Computed values

With HSE06, we obtain for the Mn-O pair (Mn_Ga–O_N) in hexagonal GaN (charge +1, spin 2, about Cs symmetry, nucleus: Ga with 4 N at 1.94 to 1.98 Å, 3.13 Å from the atom with the most spin, mean of 2 alike) (remark: the isotropic part lacks core polarization) an isotropic hyperfine parameter a(⁶⁹Ga) of 8.95 MHz and an axial hyperfine coupling constant b of ⁶⁹Ga (with A∥ = a + 2b) of 0.64 MHz.